Computed values

Within rev-vdW-DF2, the band of the bend of CH bonded to two C and Ru (the 2nd highest in wavenumber of 5 such; one mode per cell) at the reacting site before the step O-Ru(C5H5)* + H2O + H2O → O-Ru(OH)* + CpH + H2O (earlier: RuCp2 binds at O-H and loses Cp as CpH) on (101)-oriented alpha-cristobalite SiO₂ with 4.9 Q3 Si-OH surface sites per nm² (cell area 1.6 nm²) (remark: not checked against measurements) is found to have an IR intensity per cell with the field normal to the surface of 0.0 km/mol.

The band of the bend of SiH bonded to C and two Si (mixed with the C-Si stretch of SiH2 bonded to C and Si; skeletal bend at C bonded to four Si; the 2nd highest in wavenumber of 3 such; one mode per cell) at the reacting site after the step Si2H6(g) → Si2H5* + H* (at the two atoms of one dimer (bare Si and bare C)) on adsorbate-free Si(001)-(2x1) (cell area 2.4 nm²) was studied in r2SCAN+rVV10 (remark: not checked against measurements; the product may have lower forms), where its IR intensity per cell with the field normal to the surface equals 1.1 km/mol.

The band of the wag of NH2 bonded to Hf and Si (mixed with the twist of NH2 bonded to Hf and Si; the highest in wavenumber of 4 such; one mode per cell) at the reacting site after the step N-H* + HfI4 → N-HfI3* + HI on β-Si₃N₄(0001) surface terminated with 6.0 NH₂ and 6.0 NH per nm² (cell area 1.5 nm²) was studied in rev-vdW-DF2 (remark: not checked against measurements; the product may have lower forms), where its IR intensity per cell with the field normal to the surface equals 42 km/mol.